{"formula": "interstitial O in amorphous In-Ga-Zn oxide (In:Ga:Zn = 10:1:1)", "case": "at a site where it rests at charge 0 as a peroxide ion, with O bonded to Ga at 1.87 Å, In at 2.24 Å, and O bonded to In at 2.21 Å, In at 2.30 Å", "xc": "r²SCAN", "remark": "a learned potential made the glass; not checked against measurements, and a related check on crystals missed; a single hole may be bound too weakly; one site in one model", "effective correlation energy U [eV]": -1.16}
{"formula": "O-vacancy defect near the interface of an amorphous SiO₂ film on amorphous InGaZnO₄", "case": "layer: amorphous SiO₂, distance from interface 1: 0.3 Å, bonded atoms: 1 In + 1 Si + 1 Zn", "xc": "TASK", "remark": "one site in one model; a nearby site is lower; a lower state of another sort isn't counted; not converged with the cell's size; the same calculation in HSE06 missed its lab check", "effective correlation energy U (charge +1) [eV]": -0.68}
{"formula": "+2 charged peroxide defect (self-trapped holes) in amorphous InGaZnO₄", "case": "within a few Å of a VBM O site, initial bond lengths: O–Zn 1.91 Å, O–In 2.04 and 2.10 Å", "xc": "HISS", "remark": "a learned potential made the glass; not checked against measurements, and a related check on crystals missed; a single hole may be bound too weakly; one site in one model", "effective correlation energy U [eV]": -0.70}
{"formula": "a-InGaZnO (In:Ga:Zn = 2:3:1) with one O atom replaced by N", "case": "at an O site originally bonded to Ga at 1.86 Å, In at 2.05 Å, Ga at 2.23 Å", "xc": "HISS", "remark": "a learned potential made the glass; not checked against measurements, and a related check on crystals missed; a single hole may be bound too weakly; one site in one model; may include the glass's own relaxation", "effective correlation energy U [eV]": -0.34}
{"formula": "interstitial H near the interfaces of the HfO₂/SiO₂/Si(110) structure", "case": "2.7 Å into the amorphous SiO2 from interface 3, the second interface of SiO2 with HfO2, bonded to 1 O at charge +1, bonded to 1 Hf at charge -1", "xc": "r²SCAN", "remark": "one site in one model; its depth differs with its charge; the same calculation in HSE06 missed its lab check", "effective correlation energy U (charge 0) [eV]": -2.20}
{"formula": "one N atom replacing one O atom in amorphous In-Zn oxide (In:Zn atomic ratio 2:1)", "case": "site: O, original bonds: O–In 2.05 Å, O–In 2.11 Å, O–In 2.13 Å", "xc": "DD-PBE0", "remark": "a learned potential made the glass; not checked against measurements, and a related check on crystals missed; a single hole may be bound too weakly; one site in one model", "effective correlation energy U [eV]": 0.32}
{"formula": "normal Si-Si bond close to the Si(001)/SiO₂ interface in model 3", "case": "Δz = 1.6 Å into Si from interface 1, bonded to 1 O, 3 Si", "xc": "TASK", "remark": "one site in one model; the same calculation in HSE06 missed its lab check", "effective correlation energy U (charge +1) [eV]": -1.04}
{"formula": "an O vacancy near the interface of ZrO2/SiO2 on Si(001)", "case": "2.2 Å into the amorphous SiO2 from interface 1, the upper (001) face of Si against SiO2, at a site bonded to 2 Si", "xc": "HSE", "remark": "one site in one model; not converged with the cell's size; this method missed its lab check", "effective correlation energy U (charge +1) [eV]": -0.12}
{"formula": "oxygen interstitial defect in a-In-Zn-O, In/Zn = 1/2", "case": "at a site where it rests at charge 0 as a peroxide ion, with O bonded to Zn at 1.95 Å, Zn at 2.30 Å, In at 2.31 Å, and O bonded to Zn at 1.93 Å, Zn at 2.11 Å, Zn at 2.41 Å", "xc": "HSE06 (relaxed in HSE06)", "remark": "a learned potential made the glass; not checked against measurements, and a related check on crystals missed; one site in one model", "effective correlation energy U [eV]": -0.55}
{"formula": "N on O's site in amorphous In-Zn oxide (In:Zn = 5:1)", "case": "at an O site originally bonded to Zn at 1.87 Å, Zn at 1.91 Å, In at 2.03 Å", "xc": "DD-PBE0", "remark": "a learned potential made the glass; not checked against measurements, and a related check on crystals missed; a single hole may be bound too weakly; one site in one model", "effective correlation energy U [eV]": 0.20}
{"formula": "interstitial O₂ molecule in Ga₂O₃ (amorphous)", "case": "void-adjacent site where it sits as triplet O₂ in charge state 0, neither O bonded to a metal", "xc": "DD-PBE0", "remark": "a learned potential made the glass; not checked against measurements, and a related check on crystals missed; one site in one model", "effective correlation energy U [eV]": 0.33}
{"formula": "a-InGaZnO (In:Ga:Zn = 1:4:1) with one O atom replaced by N", "case": "site: O, original bonds: O–Ga 1.81 Å, O–Ga 1.93 Å, O–Ga 1.94 Å", "xc": "HSE06 (relaxed in HSE06)", "remark": "a learned potential made the glass; not checked against measurements, and a related check on crystals missed; one site in one model; includes a lasting rearrangement of the glass", "effective correlation energy U [eV]": -0.66}
{"formula": "O_i defect in amorphous In-Ga-Zn oxide, cation ratio In:Ga:Zn = 1:2:1", "case": "at a site where it rests at charge 0 as a peroxide ion, with O bonded to Zn at 2.00 Å, Zn at 2.03 Å, Zn at 2.14 Å, and O bonded to Ga at 2.03 Å", "xc": "r²SCAN", "remark": "a learned potential made the glass; not checked against measurements, and a related check on crystals missed; a single hole may be bound too weakly; one site in one model", "effective correlation energy U [eV]": -1.02}
{"formula": "a Ga dangling bond (backed by three As) near the interface of Al2O3 on In0.5Ga0.5As(110)", "case": "1.1 Å into the In0.5Ga0.5As from interface 1, the upper (110) face of In0.5Ga0.5As against Al2O3", "xc": "TASK", "remark": "one site in one model; a charge may be bound only by the small cell; the same calculation in HSE06 failed its lab check on Si and SiC", "effective correlation energy U (charge 0) [eV]": -0.07}
{"formula": "an O vacancy near the interface of amorphous Al2O3 on amorphous InGaZnO4", "case": "5.1 Å into the amorphous InGaZnO4 from interface 1, at a site bonded to 2 Ga + 2 Zn", "xc": "TASK", "remark": "one site in one model; includes a wider rearrangement of the stack; not converged with the cell's size; a lower structure may be missing; the same calculation in HSE06 missed its lab check", "effective correlation energy U (charge +1) [eV]": -1.88}
{"formula": "oxygen interstitial close to the amorphous Al₂O₃/amorphous InGaZn₄O₇ interface", "case": "a-InGaZn₄O₇, distance to interface 2: 0.6 Å, bonded neighbors at q = 0: 1 In, 1 O, 1 Zn, at q = -2: 1 Al, 2 In, 1 Zn", "xc": "TASK", "remark": "one site in one model; not converged with the cell's size; the same calculation in HSE06 missed its lab check", "effective correlation energy U (charge -1) [eV]": -0.23}
{"formula": "hydrogen interstitial close to the amorphous ZrO₂/amorphous Al₂O₃ interface", "case": "z = 2.2 Å into a-Al₂O₃ (z = 0 at interface 1), nearest bonded atoms 1 O at q = +1 and 1 Al at q = -1", "xc": "HISS", "remark": "one site in one model; the H stays a proton, with its electrons on the stack's own atoms; the same calculation in HSE06 missed its lab check", "effective correlation energy U (charge 0) [eV]": -1.66}
{"formula": "interstitial O₂ molecule in a-InGaZnO of composition In:Ga:Zn = 2:1:2", "case": "in the configuration beside a void that for defect charge 0 is triplet-state O₂, one oxygen atom having a 2.57 Å bond to indium and the other no bond to a metal", "xc": "HSE", "remark": "a learned potential made the glass; not checked against measurements, and a related check on crystals missed; one site in one model", "effective correlation energy U [eV]": 0.51}
{"formula": "N on O's site in amorphous In-Ga-Zn oxide (In:Ga:Zn = 1:1:4)", "case": "at an O site originally bonded to Ga at 1.85 Å, Ga at 1.85 Å, Zn at 1.92 Å", "xc": "DD-PBE0", "remark": "a learned potential made the glass; not checked against measurements, and a related check on crystals missed; a single hole may be bound too weakly; one site in one model", "effective correlation energy U [eV]": 0.25}
{"formula": "an interstitial O2 molecule in amorphous In-Ga-Zn oxide (In:Ga:Zn = 4:2:3)", "case": "at a site beside a void where it rests at charge 0 as a triplet O2 molecule, with O bonded to no metal, and O bonded to no metal", "xc": "HISS", "remark": "a learned potential made the glass; not checked against measurements, and a related check on crystals missed; one site in one model", "effective correlation energy U [eV]": 0.73}
{"formula": "near-interface V_O at the 4H-SiC(112̄0)/SiO₂ interface", "case": "distance to interface 2 = 1.7 Å, in a-SiO₂, Si coordination number 2", "xc": "HSE", "remark": "one site in one model; the carrier is trapped on other atoms nearby; the defect moves or rebonds away from this site; this method missed its lab check", "effective correlation energy U (charge -1) [eV]": 0.28}
{"formula": "one N atom replacing one O atom in amorphous In-Ga oxide (In:Ga atomic ratio 2:1)", "case": "on a host O site, original nearest neighbours Ga (1.86 Å), Ga (1.94 Å) and In (2.26 Å)", "xc": "DD-PBE0", "remark": "a learned potential made the glass; not checked against measurements, and a related check on crystals missed; a single hole may be bound too weakly; one site in one model", "effective correlation energy U [eV]": -0.82}
{"formula": "interstitial molecular O₂ in amorphous indium gallium oxide (In:Ga = 1:2)", "case": "void-adjacent site where it sits as triplet O₂ in charge state 0, neither O bonded to a metal", "xc": "HSE06 (relaxed in HSE06)", "remark": "a learned potential made the glass; not checked against measurements, and a related check on crystals missed; one site in one model; includes a lasting rearrangement of the glass", "effective correlation energy U [eV]": 0.14}
{"formula": "O_i defect in amorphous In-Ga-Zn oxide, cation ratio In:Ga:Zn = 1:3:2", "case": "averaged across sites", "xc": "HSE06 (relaxed in HSE06)", "remark": "a learned potential made the glass; not checked against measurements, and a related check on crystals missed", "effective correlation energy U [eV]": -0.82}
{"formula": "Ga vacancy near the interface of Al2O3 on GaN(0001)", "case": "6.1 Å inside GaN from its Ga-polar (0001) interface with Al₂O₃ (interface 1), bonded to 4 N", "xc": "HSE", "remark": "one site in one model; the defect moves or rebonds away from this site; this method missed its lab check", "effective correlation energy U (charge +3) [eV]": 0.84}
{"formula": "interstitial-type H defect near the interface of a monoclinic HfO₂(001) layer on non-crystalline SiO₂", "case": "z = 0.5 Å into a-SiO₂ (z = 0 at interface 2), nearest bonded atoms 1 O at q = +1 and 2 Hf at q = -1", "xc": "r²SCAN", "remark": "one site in one model; the H stays a proton, with its electrons on the stack's own atoms; the same calculation in HSE06 missed its lab check", "effective correlation energy U (charge 0) [eV]": -1.71}
{"formula": "one N atom replacing one O atom in amorphous In-Zn oxide (In:Zn atomic ratio 1:3)", "case": "O site, originally CN = 4 with r(Zn–O) = 1.99, 2.02 Å and r(In–O) = 2.13, 2.30 Å", "xc": "HSE06 (relaxed in HSE06)", "remark": "a learned potential made the glass; not checked against measurements, and a related check on crystals missed; one site in one model", "effective correlation energy U [eV]": -0.03}
{"formula": "near-interface V_O at the 4H-SiC(0001)/Al₂O₃ interface", "case": "5.9 Å from the Si-face 4H-SiC (0001) interface (interface 1) into the amorphous Al₂O₃, bonded to 3 Al", "xc": "TASK", "remark": "one site in one model; includes a wider rearrangement of the stack; not converged with the cell's size; a lower structure may be missing; the same calculation in HSE06 missed its lab check", "effective correlation energy U (charge +1) [eV]": -1.06}
{"formula": "a-InGaZnO (In:Ga:Zn = 2:1:3) with one O atom replaced by N", "case": "original O-site coordination: 1 Ga + 3 Zn at 1.87, 1.97, 2.02 and 2.20 Å, respectively", "xc": "HSE", "remark": "a learned potential made the glass; not checked against measurements, and a related check on crystals missed; a single hole may be bound too weakly; one site in one model", "effective correlation energy U [eV]": -0.04}
{"formula": "O-vacancy defect near the interface of an amorphous Al₂O₃ film on amorphous InGa₃Zn₂O₈", "case": "distance to interface 1 = 3.2 Å, in a-Al₂O₃, Al coordination number 4", "xc": "TASK", "remark": "one site in one model; a lower structure may be missing; the same calculation in HSE06 missed its lab check", "effective correlation energy U (charge +1) [eV]": -0.29}
{"formula": "N(Al)3 dangling-bond defect near the Al₀.₂₅Ga₀.₇₅N(0001)/Al₂O₃ interface", "case": "depth 1.3 Å in the Al₀.₂₅Ga₀.₇₅N, N-polar (0001̄) face against Al₂O₃, interface 2", "xc": "HISS", "remark": "one site in one model; the same calculation in HSE06 failed its lab check on Si and SiC", "effective correlation energy U (charge 0) [eV]": 0.77}
{"formula": "a-InGaZnO (In:Ga:Zn = 1:1:2) with one O atom replaced by N", "case": "averaged across sites", "xc": "r²SCAN", "remark": "a learned potential made the glass; not checked against measurements, and a related check on crystals missed; a single hole may be bound too weakly", "effective correlation energy U [eV]": 0.36}